First-principles data

Crystal  Symmetry  Theory  Energy of formation [eV per atom]
calcium scandate  Fd-3m  r2SCAN+U  -3.75